First-principles data

WAl3 (C2/m), neutral Al vacancy (site 1 of 6), 32-atom cell / EV93 / N(E) within ~0.4 eV of EF: 0.356 states/eV per atom